1. shorted capacitor of (0001)-oriented wurtzite-type GaN with (001)-oriented, RuO2-terminated SrRuO3 electrodes, 8 cation planes (monodomain), cubic-perovskite SrRuO3 electrodes strained to the film: PBEsol on r²SCAN+rVV10 geometries (remark: not checked against measurements; an electrode reconstructed; an interface reacted; a band edge may be pinned at the Fermi level) normal component of the electric field within the film (negative if directed against the polarisation) -6.0 MV/cm
2. orthorhombic (Pca2_1) HfO2(001) ferroelectric capacitor with B-terminated TiB2(0001) electrodes at zero bias, sharp-interface monodomain model, 8 cation planes, TiB2 (AlB2 prototype) strained to the film's in-plane cell, cubic fluorite reference for P: PBEsol on r²SCAN+rVV10 geometries (remark: not checked against measurements) normal component of the electric field within the film (negative if directed against the polarisation) 4.6 MV/cm
3. W(110)/w-Al0.67Sc0.33N(0001)/W(110) capacitor in short circuit, 8 cation planes thick, ordered alloy with zigzag chains of the rarer cation, bcc W strained to fit the film, abrupt single-domain model, with 2/3 N added for each outermost cation at its top interface, polarized toward the top interface: r²SCAN+rVV10 (remark: not checked against measurements) normal component of the electric field within the film (negative if directed against the polarisation) 6.3 MV/cm
4. ferroelectric Pca2_1 Hf0.5Zr0.5O2(001) film sandwiched between W(110) electrodes under short-circuit conditions, 8 cation planes thick, ordered, bcc W electrode strained to the film, abrupt single-domain, cubic fluorite reference for P, outermost cation plane at the top interface fully replaced by V, 1/2 O excess per outermost cation there, P oriented away from the top interface: PBEsol on r²SCAN+rVV10 geometries (remark: not checked against measurements; sensitive to spin) normal component of the electric field within the film (negative if directed against the polarisation) -0.1 MV/cm
5. a shorted capacitor of wurtzite AlN (0001) on Pt(111) and under Ti-ended TiN(111), 8 cation planes thick, fcc Pt and rock-salt TiN strained to fit the film, abrupt single-domain model, polarized toward the top interface: RPBE on r²SCAN+rVV10 geometries (remark: not checked against measurements; an electrode reconstructed) normal component of the electric field within the film (negative if directed against the polarisation) -4.5 MV/cm
6. (001)-oriented polar orthorhombic Hf0.5Zr0.5O2 film (space group Pca2_1) between two short-circuited RuAl(110) electrodes, 8 cation planes thick, ordered alloy, CsCl-type RuAl strained to fit the film, abrupt single-domain model, polarization counted from cubic fluorite, with 1 O added for each outermost cation at its top interface, polarized toward the top interface: TASK on r²SCAN+rVV10 geometries (remark: not checked against measurements) normal component of the electric field within the film (negative if directed against the polarisation) -0.6 MV/cm
7. Mo(110)/w-Al0.67Sc0.33N(0001)/Mo(110) capacitor in short circuit, 8 cation planes thick, ordered alloy with zigzag chains of the rarer cation, bcc Mo strained to fit the film, abrupt single-domain model, with W in place of the metal of the electrode's first plane at its top interface, polarized away from the top interface: PBEsol on r²SCAN+rVV10 geometries (remark: not checked against measurements) normal component of the electric field within the film (negative if directed against the polarisation) 2.2 MV/cm
8. short-circuited WN(0001)/Zn0.67Mg0.33O(0001)/WN(0001) capacitor with a wurtzite film and W-terminated electrodes, t = 8 cation planes, ordered alloy with the scarcer cation in zigzag chains, WN (NiAs structure) with in-plane lattice set to the film's, uniformly polarized: LDA on r²SCAN+rVV10 geometries (remark: not checked against measurements; an interface reacted; carriers spilled into the film in r2SCAN+rVV10, so barriers and fields reflect a pinned band edge, not the interface) normal component of the electric field within the film (negative if directed against the polarisation) -0.8 MV/cm